Relaxed structures from a DFT study of a Si vacancy near the interface of SiO2 on Si(111)

They can include metastable forms and reference structures, such as a clean host or a free molecule. Learned potentials proposed many of the starting structures, and made any amorphous part.

A periodic cell (H6O85Si181, charge +1, net moment 1 μB), relaxed in r2SCAN:
272
Lattice="11.5491 0 0 0 13.3358 0 -0.2515 0.7446 30.4363" pbc="T T T"
Si 9.531 3.65 0.544
Si 7.601 0.231 0.638
Si 11.425 0.31 0.69
Si 1.949 3.478 0.74
Si 0.025 6.924 0.73
Si 3.742 6.957 0.734
Si 1.844 10.309 0.707
Si 9.578 10.289 0.658
Si 5.6 10.367 0.681
Si 3.775 0.421 0.782
Si 5.663 3.629 0.816
Si 7.607 6.884 0.841
Si 7.636 2.492 1.387
Si 11.445 2.537 1.436
Si 7.582 9.204 1.351
Si 1.84 12.553 1.426
Si 1.887 5.742 1.496
Si 9.6 5.833 1.474
Si 3.744 9.184 1.502
Si 11.483 9.167 1.472
Si 9.528 12.501 1.473
Si 5.667 12.554 1.506
Si 5.65 5.846 1.578
Si 3.813 2.53 1.758
Si 7.635 2.507 3.783
Si 11.456 2.53 3.821
Si 9.574 5.839 3.834
Si 3.766 9.191 3.849
Si 7.608 9.215 3.764
Si 11.467 9.18 3.824
Si 1.838 12.536 3.803
Si 9.534 12.52 3.831
Si 1.864 5.804 3.863
Si 5.677 5.859 3.912
Si 5.684 12.538 3.863
Si 3.786 2.522 4.051
Si 9.538 1.405 4.622
Si 7.631 4.731 4.6
Si 1.84 8.055 4.595
Si 5.703 8.101 4.622
Si 9.524 8.082 4.585
Si 3.75 11.421 4.627
Si 7.61 11.426 4.642
Si 11.466 11.41 4.6
Si 1.813 1.4 4.659
Si 5.739 1.402 4.688
Si 11.47 4.729 4.66
Si 3.777 4.753 4.742
Si 1.845 8.073 6.945
Si 1.822 1.399 7.018
Si 5.722 1.406 7.041
Si 9.535 1.414 6.995
Si 7.63 4.747 6.966
Si 11.466 4.742 7.016
Si 5.706 8.103 6.978
Si 9.533 8.089 6.957
Si 3.76 11.42 6.99
Si 11.462 11.413 6.96
Si 7.62 11.456 7.031
Si 3.781 4.752 7.075
Si 11.469 6.984 7.745
Si 1.827 10.29 7.744
Si 3.767 0.303 7.796
Si 11.444 0.283 7.789
Si 1.837 3.628 7.795
Si 5.734 3.628 7.8
Si 9.527 3.628 7.786
Si 3.771 6.993 7.762
Si 7.616 6.973 7.761
Si 5.694 10.321 7.776
Si 9.541 10.309 7.767
Si 7.631 0.354 7.902
Si 11.443 0.282 10.147
Si 1.843 3.636 10.138
Si -0.051 7.002 10.1
Si 3.759 7 10.1
Si 7.618 6.974 10.124
Si 1.822 10.29 10.098
Si 5.706 10.324 10.129
Si 9.538 10.317 10.131
Si 3.771 0.305 10.164
Si 5.733 3.656 10.164
Si 9.532 3.664 10.153
Si 7.62 0.438 10.325
Si 11.452 2.516 10.884
Si 3.792 2.554 10.902
Si 1.858 5.865 10.908
Si 5.658 5.877 10.885
Si 9.586 5.898 10.857
Si 3.759 9.212 10.877
Si 7.624 9.2 10.913
Si 11.454 9.199 10.948
Si 1.828 12.495 10.889
Si 5.707 12.538 10.958
Si 9.511 12.532 10.974
Si 7.642 2.737 11.243
Si -0.085 2.487 13.219
Si 3.807 2.554 13.243
Si 5.702 5.738 13.228
Si 9.551 5.776 13.186
Si 3.755 9.114 13.21
Si 1.816 12.414 13.231
Si 1.87 5.817 13.267
Si 7.628 9.149 13.272
Si 11.421 9.11 13.32
Si 5.684 12.457 13.309
Si 9.461 12.461 13.332
Si 7.663 4.414 13.608
Si 1.891 1.333 13.868
Si 5.703 7.995 13.936
Si 5.656 1.349 14.038
Si -0.06 4.699 14.014
Si 3.753 11.312 14.044
Si 1.856 8.03 14.07
Si 9.485 7.963 14.118
Si 11.417 11.362 14.104
Si 9.739 1.267 14.2
Si 3.771 4.731 14.19
Si 7.566 11.324 14.215
Si 7.67 4.498 16.019
Si 1.94 1.31 16.146
Si 5.687 7.999 16.243
Si 5.721 1.361 16.354
Si -0.021 4.681 16.356
Si 1.88 8.002 16.425
Si 3.731 11.298 16.385
Si 9.601 1.362 16.532
Si 9.473 7.877 16.499
Si 11.355 11.309 16.451
Si 3.774 4.698 16.634
Si 7.542 11.286 16.633
Si 7.448 6.675 17.013
Si 3.805 13.535 17.047
Si 5.805 3.582 17.12
Si 1.76 10.239 17.126
Si 0.095 13.567 17.09
Si 1.808 3.424 17.161
Si 9.596 3.657 17.186
Si -0.041 6.888 17.177
Si 7.603 13.594 17.193
Si 3.86 7.013 17.319
Si 5.555 10.107 17.284
Si 9.47 10.089 17.323
H 3.778 13.585 18.528
O 6.952 6.319 18.565
O 1.499 2.981 18.734
O 6.18 3.789 18.721
O 0.545 13.764 18.667
O 7.419 0.516 18.808
O 9.672 3.929 18.817
O 1.631 10.306 18.754
O 4.163 7.402 18.915
O 5.239 9.815 18.893
O 9.542 9.868 18.963
Si 0.154 6.802 19.513
Si 1.197 1.618 19.566
Si 6.572 5.103 19.601
H 1.196 5.821 19.893
Si 4.536 8.693 19.867
O 10.234 6.261 20.034
O 8.004 11.649 20.048
O 0.58 8.271 20.109
Si 9.506 4.806 20.189
Si 1.602 9.54 20.173
Si 8.033 13.255 20.169
O 2.553 1.089 20.259
Si 8.905 10.347 20.376
O 9.537 13.791 20.355
O 7.917 4.884 20.463
O 3.129 9.146 20.517
O 5.323 5.352 20.614
O 0.13 1.893 20.735
O 5.527 8.472 21.144
O 7.976 9.226 21.063
O 1.123 10.618 21.263
O 10.061 10.702 21.421
O 7.194 13.734 21.426
Si 10.638 0.882 21.454
O 4.778 1.385 21.535
O 10.145 4.114 21.478
Si 3.18 1.459 21.698
O -0.149 12.886 21.941
Si -0.122 11.274 22.039
O 2.724 2.956 22.126
Si 6.698 9.161 22.06
Si 5.192 5.505 22.232
Si 6.029 0.863 22.403
O 6.624 6.117 22.644
O 1.378 6.813 22.585
O 6.295 10.64 22.584
O 10.023 1.772 22.666
O 3.93 6.427 22.703
O 2.65 13.768 22.841
Si 10.437 3.343 22.859
O 5.135 4.096 23.024
H 0.6 7.212 22.98
O 0.43 3.445 23.233
O 5.549 12.984 23.322
O 6.615 2.003 23.368
Si 1.995 3.387 23.518
O 7.073 8.418 23.467
Si 2.56 6.337 23.595
O -0.025 10.837 23.575
Si 6.029 11.563 23.885
Si 7.001 6.892 23.999
Si 5.993 3.277 24.12
O 9.686 4.042 24.089
O 2.47 4.803 24.067
Si 2.268 0.697 24.405
O 8.407 6.339 24.609
O 2.343 2.289 24.652
O 0.745 13.593 24.665
O 7.218 4.066 24.786
O 4.816 11.029 24.801
O 7.332 11.748 24.843
O 2.292 10.871 24.938
H 9.858 13.072 24.879
Si 8.637 4.776 25.044
O 5.778 6.603 25.045
O 2.388 7.152 24.997
Si 0.711 10.577 24.98
O 5.011 2.866 25.335
O 0.577 9.013 25.303
O 3.304 13.237 25.355
Si 3.541 11.649 25.581
Si 11.107 13.06 25.635
Si 1.484 7.933 26.09
O 0.02 11.553 26.069
Si 7.543 11.981 26.438
O 9.092 4.672 26.593
Si 5.733 6.263 26.637
O 7.528 13.548 26.826
Si 5.075 3.252 26.906
O 8.947 11.302 26.882
O 10.947 13.985 26.939
O 5.799 4.699 27.028
O 0.362 7.128 26.967
O 7.048 7.021 27.15
O 2.489 8.6 27.174
O 3.757 11.431 27.173
O 4.374 6.802 27.289
O 6.367 11.261 27.252
O 3.617 3.328 27.574
O 5.892 2.111 27.696
O 8.457 2.443 27.788
O 10.92 3.17 27.797
O 10.64 9.379 27.797
Si 7.292 1.36 27.94
O 1.553 1.782 27.939
Si 9.406 3.732 27.877
Si -0.048 1.676 28.04
Si 3.767 8.091 28.029
Si 5.022 10.841 28.001
O 9.476 7.057 28.097
Si 10.918 7.79 28.074
O 4.902 9.233 28.061
Si 9.316 10.281 28.079
O 8.074 9.245 28.238
Si 7.975 7.634 28.287
Si 2.682 2.654 28.694
O 9.205 4.457 29.32
O 7.31 0.752 29.437
O 9.464 11.124 29.449
O 11.055 1.101 29.484
O 0.023 7.62 29.537
O 3.356 7.692 29.53
O 5.078 11.392 29.512
O 3.52 1.608 29.62
O 1.985 3.836 29.583
O 7.273 7.244 29.676
H 1.607 11.014 29.65
H 5.242 4.391 29.772

A periodic cell (H6O85Si181, charge +2), relaxed in r2SCAN:
272
Lattice="11.5491 0 0 0 13.3358 0 -0.2515 0.7446 30.4363" pbc="T T T"
Si 9.565 3.624 0.543
Si 7.643 0.202 0.641
Si 11.465 0.286 0.681
Si 1.98 3.448 0.736
Si 0.057 6.899 0.732
Si 3.782 6.922 0.739
Si 1.879 10.272 0.712
Si 5.627 10.338 0.67
Si 9.612 10.265 0.664
Si 3.804 0.39 0.77
Si 5.704 3.599 0.818
Si 7.637 6.847 0.847
Si 7.618 9.169 1.337
Si 7.681 2.464 1.396
Si 11.485 2.51 1.439
Si 1.878 12.519 1.429
Si 1.926 5.714 1.494
Si 9.641 5.805 1.482
Si 3.784 9.15 1.509
Si 11.52 9.142 1.489
Si 5.705 12.526 1.498
Si 9.576 12.477 1.481
Si 5.694 5.808 1.608
Si 3.853 2.501 1.749
Si 7.649 9.153 3.741
Si 7.687 2.468 3.788
Si 11.504 2.489 3.816
Si 9.625 5.796 3.839
Si 11.509 9.141 3.841
Si 1.88 12.492 3.805
Si 5.724 12.494 3.85
Si 9.582 12.48 3.836
Si 1.907 5.763 3.857
Si 5.735 5.802 3.946
Si 3.809 9.141 3.854
Si 3.826 2.481 4.039
Si 9.594 1.371 4.627
Si 7.707 4.679 4.643
Si 1.885 8.01 4.606
Si 9.569 8.039 4.593
Si 5.75 8.052 4.631
Si -0.037 11.378 4.622
Si 3.797 11.375 4.624
Si 7.655 11.359 4.6
Si 1.86 1.358 4.658
Si 5.784 1.363 4.67
Si -0.024 4.685 4.662
Si 3.814 4.71 4.745
Si 1.878 1.347 7.019
Si 5.773 1.354 7.012
Si 9.603 1.364 6.996
Si -0.017 4.685 7.016
Si 7.737 4.674 7.024
Si 1.891 8.013 6.957
Si 5.755 8.039 6.985
Si 9.584 8.032 6.965
Si -0.037 11.372 6.987
Si 3.81 11.363 6.983
Si 7.666 11.354 6.962
Si 3.825 4.699 7.075
Si 1.878 10.235 7.74
Si 3.827 0.25 7.779
Si 7.686 0.233 7.776
Si -0.046 0.258 7.822
Si 1.886 3.566 7.816
Si 5.786 3.588 7.766
Si -0.033 6.923 7.759
Si 3.821 6.937 7.777
Si 7.672 6.915 7.775
Si 5.743 10.259 7.771
Si 9.59 10.255 7.767
Si 9.666 3.548 7.888
Si 3.825 0.247 10.141
Si 5.837 3.598 10.1
Si -0.019 6.917 10.116
Si 3.83 6.921 10.12
Si 7.677 6.914 10.136
Si 1.873 10.195 10.086
Si 5.745 10.253 10.127
Si 9.594 10.255 10.131
Si 7.673 13.563 10.125
Si 1.943 3.567 10.174
Si -0.023 13.567 10.195
Si 9.757 3.507 10.307
Si 7.738 2.447 10.899
Si 3.914 2.507 10.867
Si 1.91 5.808 10.91
Si 5.743 5.803 10.915
Si 9.619 5.798 10.895
Si -0.055 9.123 10.941
Si 3.809 9.141 10.882
Si 7.676 9.15 10.922
Si 1.895 12.403 10.859
Si 5.748 12.468 10.935
Si 9.57 12.472 10.96
Si 0.209 2.359 11.254
Si 3.749 2.541 13.195
Si 7.594 2.51 13.223
Si 9.545 5.846 13.223
Si 3.746 9.186 13.215
Si 1.799 12.495 13.186
Si 1.883 5.803 13.266
Si 5.67 5.827 13.27
Si -0.103 9.128 13.312
Si 7.638 9.165 13.28
Si 5.7 12.487 13.296
Si 9.504 12.474 13.325
Si 1.617 1.523 13.446
Si 5.663 1.399 14.031
Si 7.635 4.73 13.965
Si 5.679 8.079 13.972
Si 3.737 11.404 14.025
Si -0.089 4.859 14.085
Si 1.859 8.053 14.069
Si -0.112 11.373 14.062
Si 9.307 1.3 14.247
Si 3.773 4.724 14.181
Si 9.514 8.031 14.164
Si 7.571 11.358 14.225
Si 1.685 1.464 15.804
Si 7.645 4.688 16.272
Si 5.649 8.075 16.287
Si 5.62 1.445 16.358
Si -0.073 4.726 16.392
Si 1.85 8.049 16.415
Si 3.68 11.399 16.364
Si 11.334 11.361 16.409
Si 9.438 7.954 16.549
Si 9.519 1.421 16.572
Si 3.736 4.753 16.616
Si 7.511 11.331 16.64
Si 3.585 13.703 16.787
Si 0.015 13.63 16.993
Si 1.78 3.46 17.08
Si 1.732 10.299 17.104
Si 5.755 3.664 17.174
Si 7.401 6.818 17.195
Si -0.073 6.965 17.189
Si 7.479 13.64 17.209
Si 9.556 3.709 17.269
Si 3.816 7.071 17.333
Si 5.492 10.196 17.303
Si 9.468 10.174 17.335
H 3.353 0.56 18.237
O 0.6 13.773 18.526
O 1.561 2.942 18.636
O 6.877 6.479 18.739
O 1.645 10.314 18.73
O 7.326 0.54 18.826
O 6.113 3.885 18.772
O 9.709 3.933 18.895
O 4.107 7.456 18.929
O 5.178 9.878 18.903
O 9.569 9.952 18.971
Si 1.211 1.6 19.486
Si 0.126 6.844 19.532
Si 6.527 5.176 19.682
H 1.148 5.845 19.915
Si 4.503 8.741 19.886
O 10.189 6.323 20.021
O 7.943 11.657 20.028
O 0.561 8.312 20.108
O 2.529 1.06 20.24
Si 9.496 4.856 20.232
Si 1.584 9.583 20.167
Si 7.997 13.262 20.157
O 9.521 13.767 20.27
Si 8.885 10.388 20.381
O 7.902 4.9 20.483
O 0.093 1.897 20.604
O 3.103 9.196 20.552
O 5.271 5.371 20.686
O 7.973 9.236 21.037
O 5.516 8.506 21.142
O 1.072 10.683 21.213
Si 10.607 0.91 21.369
O 7.218 13.752 21.444
O 4.774 1.359 21.503
O 10.173 4.229 21.531
O 10.007 10.772 21.452
Si 3.175 1.444 21.67
O -0.174 12.942 21.926
Si -0.149 11.33 22.033
O 2.73 2.951 22.082
Si 6.706 9.172 22.053
Si 5.163 5.527 22.301
Si 6.025 0.873 22.395
O 9.95 1.813 22.546
O 1.368 6.923 22.597
O 6.318 10.65 22.586
O 6.621 6.11 22.664
O 3.918 6.471 22.755
O 2.654 13.765 22.827
Si 10.428 3.344 22.852
H 0.604 7.344 22.998
O 5.086 4.129 23.109
O 0.426 3.309 23.207
O 6.594 2.036 23.34
O 5.565 12.996 23.328
O 7.101 8.417 23.448
Si 1.994 3.373 23.475
Si 2.523 6.373 23.599
O -0.001 10.867 23.558
Si 6.047 11.574 23.886
O 2.374 4.826 23.996
Si 7.029 6.898 24.002
Si 5.994 3.284 24.145
O 9.72 4.014 24.123
Si 2.296 0.713 24.395
O 2.408 2.307 24.62
O 8.435 6.333 24.606
O 0.77 13.629 24.674
O 7.239 4.066 24.783
O 4.833 11.035 24.799
O 7.349 11.751 24.847
O 2.307 10.882 24.932
H 9.879 13.1 24.863
Si 8.658 4.77 25.05
O 2.378 7.141 25.027
Si 0.725 10.594 24.967
O 5.809 6.618 25.052
O 0.589 9.03 25.301
O 3.327 13.246 25.345
O 5.062 2.832 25.381
Si 3.557 11.659 25.574
Si 11.126 13.08 25.624
Si 1.478 7.942 26.102
O 0.03 11.57 26.053
Si 7.553 11.976 26.441
O 9.101 4.67 26.605
Si 5.754 6.272 26.64
O 7.531 13.544 26.831
Si 5.122 3.254 26.94
O 8.954 11.296 26.896
O 10.954 13.99 26.939
O 5.834 4.71 27.037
O 0.351 7.131 26.965
O 7.056 7.05 27.159
O 2.481 8.591 27.203
O 3.77 11.435 27.168
O 4.381 6.796 27.277
O 6.38 11.248 27.253
O 3.659 3.329 27.597
O 5.94 2.134 27.757
O 8.511 2.418 27.795
O 10.957 3.176 27.801
O 10.649 9.377 27.806
O 1.584 1.776 27.91
Si 9.438 3.723 27.876
Si 7.332 1.352 27.953
Si -0.018 1.677 28.028
Si 3.776 8.078 28.028
Si 5.029 10.833 27.992
O 9.484 7.053 28.119
Si 10.924 7.788 28.082
O 4.904 9.226 28.055
Si 9.329 10.28 28.094
Si 7.985 7.633 28.306
O 8.09 9.246 28.293
Si 2.709 2.633 28.684
O 9.235 4.44 29.326
O 7.366 0.725 29.445
O 11.106 1.097 29.481
O 0.044 7.615 29.541
O 3.403 7.661 29.538
O 9.504 11.127 29.461
O 5.088 11.373 29.51
O 3.532 1.574 29.612
O 2.005 3.806 29.583
O 7.285 7.206 29.687
H 1.639 10.972 29.656
H 5.289 4.371 29.774

A periodic cell (H6O85Si181, charge +1, net moment 1 μB), relaxed in r2SCAN:
272
Lattice="11.5491 0 0 0 13.3358 0 -0.2515 0.7446 30.4363" pbc="T T T"
Si 7.577 0.176 0.639
Si 9.519 3.605 0.577
Si 11.406 0.259 0.685
Si 1.954 3.426 0.691
Si 0.017 6.872 0.727
Si 3.748 6.909 0.743
Si 9.553 10.231 0.654
Si 1.827 10.253 0.709
Si 5.588 10.314 0.658
Si 3.758 0.367 0.75
Si 5.657 3.576 0.812
Si 7.603 6.83 0.858
Si 7.561 9.143 1.347
Si 7.624 2.435 1.396
Si 11.451 2.488 1.419
Si 1.824 12.501 1.418
Si 1.884 5.686 1.474
Si 9.595 5.784 1.499
Si 3.733 9.135 1.504
Si 11.465 9.114 1.474
Si 9.51 12.444 1.464
Si 5.641 12.496 1.493
Si 5.644 5.786 1.599
Si 3.798 2.474 1.733
Si 7.615 2.439 3.788
Si 11.448 2.466 3.804
Si 1.844 5.74 3.846
Si 7.585 9.125 3.75
Si 11.448 9.115 3.832
Si 9.515 12.449 3.823
Si 1.818 12.473 3.8
Si 5.656 12.466 3.849
Si 5.651 5.779 3.939
Si 9.56 5.769 3.854
Si 3.748 9.124 3.855
Si 3.756 2.456 4.029
Si 9.53 1.34 4.606
Si 7.616 4.658 4.62
Si 1.822 7.985 4.605
Si 5.68 8.025 4.634
Si 9.507 8.011 4.592
Si 7.586 11.331 4.593
Si 11.448 11.349 4.607
Si 3.727 11.353 4.629
Si 1.792 1.335 4.662
Si 5.706 1.334 4.665
Si 11.464 4.659 4.661
Si 3.732 4.676 4.755
Si 1.791 1.328 7.028
Si 5.684 1.326 7.01
Si 9.522 1.335 6.976
Si 7.61 4.661 6.987
Si 11.451 4.661 7.018
Si 1.824 7.994 6.967
Si 5.678 8.013 6.993
Si 9.516 8 6.965
Si 3.734 11.344 6.993
Si 7.593 11.322 6.956
Si 11.443 11.348 6.976
Si 3.709 4.661 7.099
Si 3.738 0.23 7.793
Si 7.602 0.203 7.757
Si 11.42 0.223 7.818
Si 9.529 3.547 7.796
Si 5.679 3.555 7.77
Si 3.746 6.902 7.793
Si 7.596 6.889 7.776
Si 11.448 6.898 7.769
Si 1.805 10.217 7.76
Si 5.666 10.235 7.775
Si 9.521 10.223 7.751
Si 1.77 3.527 7.885
Si 5.651 3.565 10.115
Si 3.746 6.889 10.142
Si 7.599 6.887 10.142
Si 11.462 6.899 10.133
Si 1.802 10.214 10.118
Si 5.669 10.229 10.133
Si 9.524 10.204 10.115
Si 7.58 13.529 10.105
Si 9.525 3.552 10.162
Si 3.733 13.566 10.161
Si 11.41 13.556 10.192
Si 1.726 3.511 10.275
Si 7.592 2.421 10.857
Si 3.739 2.471 10.932
Si 5.669 5.769 10.931
Si 9.541 5.794 10.913
Si 3.734 9.119 10.898
Si 7.603 9.12 10.914
Si 1.802 12.429 10.915
Si 5.662 12.447 10.942
Si 9.484 12.427 10.931
Si 1.827 5.771 10.951
Si 11.436 9.113 10.962
Si 11.313 2.377 11.166
Si 7.499 2.474 13.165
Si 3.742 9.118 13.235
Si 3.747 2.525 13.272
Si 5.678 5.743 13.289
Si 1.849 5.784 13.304
Si 9.589 5.814 13.259
Si 7.627 9.116 13.266
Si 11.425 9.126 13.34
Si 9.446 12.334 13.265
Si 1.812 12.428 13.261
Si 5.663 12.456 13.305
Si 11.244 2.348 13.661
Si 1.843 1.333 13.964
Si 7.694 4.654 13.972
Si 5.688 8.007 13.963
Si 5.673 1.364 14.076
Si -0.073 4.671 14.107
Si 1.848 8.019 14.088
Si 3.745 11.326 14.066
Si 11.416 11.387 14.106
Si 3.759 4.709 14.226
Si 9.505 8 14.167
Si 7.545 11.31 14.183
Si 9.902 1.57 15.993
Si 2.094 1.349 16.234
Si 7.742 4.664 16.279
Si 5.732 8.065 16.272
Si 5.838 1.416 16.412
Si 0.045 4.784 16.43
Si 1.916 8.065 16.435
Si 3.772 11.354 16.417
Si -0.137 11.406 16.457
Si 9.513 7.966 16.566
Si 7.609 11.355 16.576
Si 3.811 4.75 16.665
Si 7.9 13.712 16.886
Si 0.149 13.689 17.029
Si 1.794 10.298 17.146
Si 3.951 13.569 17.136
Si 1.857 3.482 17.215
Si 5.844 3.655 17.178
Si 9.697 3.693 17.214
Si 7.482 6.811 17.169
Si 0.005 6.979 17.229
Si 3.895 7.077 17.326
Si 5.606 10.183 17.293
Si 9.538 10.197 17.318
O 8.175 0.646 18.489
H 3.91 13.579 18.618
O 0.366 0.603 18.654
O 6.908 6.496 18.702
O 1.513 3.057 18.787
O 6.151 3.889 18.786
O 1.627 10.305 18.772
O 9.753 3.81 18.873
O 4.164 7.464 18.925
O 5.291 9.865 18.899
O 9.593 10.026 18.963
Si 0.239 6.797 19.546
Si 1.128 1.696 19.59
Si 6.576 5.201 19.654
H 1.322 5.842 19.871
Si 4.579 8.744 19.871
O 8.009 11.805 20
Si 8.169 13.416 20.003
O 10.351 6.168 20.061
Si 9.55 4.749 20.209
O 0.638 8.263 20.171
Si 1.636 9.553 20.201
O 2.459 1.087 20.277
O 7.962 4.932 20.421
Si 8.923 10.511 20.358
O 3.182 9.216 20.535
O 5.332 5.423 20.669
O 9.55 13.821 20.671
O 0.124 1.983 20.812
O 6.995 0.736 20.855
O 8.014 9.358 21.022
O 5.591 8.49 21.127
O 1.133 10.623 21.286
O 10.063 10.882 21.42
O 4.688 1.492 21.495
Si 10.74 0.938 21.626
O 10.04 4.06 21.561
Si 3.107 1.509 21.7
Si 6.757 9.198 22.034
O 0.015 12.943 22.002
Si 6.074 1.01 22.133
O 2.663 3.01 22.125
Si -0.082 11.332 22.061
Si 5.212 5.567 22.281
O 1.428 6.836 22.603
O 6.306 10.645 22.576
O 6.675 6.115 22.678
O 3.984 6.534 22.744
O 10.222 1.805 22.894
O 2.655 13.832 22.888
Si 10.481 3.416 22.961
H 0.611 7.162 22.986
O 6.705 2.133 23.106
O 5.102 4.158 23.065
O 5.828 13.075 23.066
O 0.463 3.735 23.242
O 7.174 8.434 23.418
Si 2.01 3.5 23.531
Si 2.614 6.405 23.625
O -0.024 10.858 23.59
Si 6.1 11.679 23.794
Si 6.037 3.268 24.037
Si 7.045 6.933 24.009
O 2.589 4.869 24.103
O 9.732 4.079 24.205
Si 2.236 0.786 24.436
O 2.281 2.381 24.664
O 8.416 6.359 24.675
O 4.825 11.286 24.692
O 0.721 13.661 24.691
O 7.231 4.063 24.753
O 7.368 11.793 24.808
O 2.316 10.949 24.913
H 9.85 13.041 24.865
O 5.796 6.697 25.038
O 2.412 7.218 25.02
Si 0.739 10.627 24.988
Si 8.623 4.79 25.099
O 5.101 2.707 25.24
O 0.606 9.07 25.336
O 3.263 13.348 25.415
Si 3.55 11.76 25.554
Si 11.087 13.083 25.637
Si 1.486 7.967 26.113
O 0.049 11.597 26.084
Si 7.559 11.97 26.41
Si 5.696 6.242 26.599
O 9.015 4.649 26.66
Si 5.064 3.167 26.802
O 7.547 13.529 26.831
O 10.868 0.672 26.933
O 5.695 4.657 26.883
O 0.353 7.131 26.948
O 8.948 11.265 26.863
O 3.792 11.445 27.126
O 7.025 6.905 27.196
O 2.468 8.607 27.232
O 6.378 11.233 27.203
O 4.345 6.788 27.264
O 3.6 3.196 27.469
O 5.913 2.104 27.663
O 10.909 3.175 27.838
O 10.623 9.352 27.805
O 1.514 1.732 27.926
O 8.475 2.396 27.868
Si 9.385 3.713 27.925
Si 7.29 1.329 27.95
Si -0.087 1.662 28.045
Si 3.771 8.076 28.029
O 4.909 9.216 28.013
Si 5.036 10.824 27.961
O 9.472 7.019 28.086
Si 10.907 7.763 28.069
Si 9.284 10.235 28.063
O 8.046 9.188 28.186
Si 7.963 7.575 28.286
Si 2.681 2.587 28.641
O 9.182 4.448 29.359
O 9.407 11.066 29.444
O 7.253 14.036 29.439
O 11.028 1.059 29.482
O 2.022 3.795 29.534
O 0.009 7.577 29.532
O 3.41 7.665 29.538
O 5.089 11.346 29.485
O 3.509 1.545 29.584
O 7.287 7.207 29.692
H 1.591 10.951 29.653
H 5.247 4.346 29.765
